| crystal | symmetry | system | method | remark | result |
|---|---|---|---|---|---|
| LiPrSi2O6 | C2/c | - | DFT (r2SCAN) | - | E_f -3.09 eV atom⁻¹ |
| CuGa | Pnma | (0 1 1)-oriented surface, slab: large | DFT (r2SCAN) | - | H adsorption energy (r2SCAN) -0.05 eV; r²SCAN adsorption energy of CO -0.80 eV; difference in adsorption energy (H minus CO) at the r2SCAN level 0.75 eV |
| Na7Bi2Nb5O21 | R-3 | - | DFT (r2SCAN) | - | magnetic moment 0.00 μB per atom |
| K4Ti9Sb6Te6 | R-3m | - | r2SCAN+rVV10 | - | E_exf 34.6 meV/Å²; exfoliation energy E_exf (dispersion term omitted) 28.8 meV/Å² |
| Sc3In2N2 | R-3m | - | a learned potential, on slabs that it relaxed and DFT didn't | - | average surface energy of the equilibrium crystal shape from slabs relaxed with a machine-learned potential rather than DFT 1.06 J m⁻²; surface area share of the dominant form in the equilibrium morphology (slabs relaxed by ML potential, not DFT) 66 %; flatness of the Wulff polyhedron based on surface slabs relaxed only with a machine-learned force field 1.47; equilibrium crystal shape (ECS) elongation from MLFF-relaxed slabs without DFT relaxation 1; ECS sphericity from MLFF-relaxed slabs without DFT relaxation 0.84 |
| Rb2SnS3 | Cmc2_1 | - | r2SCAN+rVV10 | - | calculated band-gap energy 1.65 eV |
| SiAs2O5 | Cmc2_1 | - | HSEsol | - | calculated smallest direct band-gap energy E_g,dir 5.41 eV; calculated band gap with SOC 5.16 eV; D_calc 3.23 g/cm^3; energy above the convex hull of competing phases 38 meV per atom |
| TlDyTe2 | R-3m | - | r2SCAN+rVV10 | - | bulk modulus 37 GPa |
| palladium(II) selenide (PdSe) | P4_2/m | (2 1 0)-oriented surface | DFT (r2SCAN) | on (210), nearest to Pd | dissociative chemisorption energy of CH4 with fragments on neighbouring sites at the r²SCAN level 0.69 eV |
| LaAuPb3 | I4mm | - | DFT (r2SCAN) | - | average volume per atom 30.2 A^3/atom |
| 1T-vanadium diselenide | P-3m1 | - | DFT (r2SCAN) | - | E_f -0.84 eV atom⁻¹ |
| W4ReSi10 | Immm | - | DFT (r2SCAN) | - | bulk modulus 236 GPa |
| Sc2Co3Si | P6_3/mmc | (0001)-oriented surface | DFT (r2SCAN) | - | E_surf 1.92 J m⁻² |
| Ti11IrO24 | Pmmm | - | r2SCAN+U | - | bulk modulus 236 GPa |
| Li2Sc3Zr5N9 | Pm | - | DFT (r2SCAN) | - | E_f -1.78 eV atom⁻¹ |
| ordered Hf0.25Zr0.75C | Pm-3m | (1 0 0)-oriented surface | DFT (PBEsol) | - | E_surf 1.85 J m⁻² |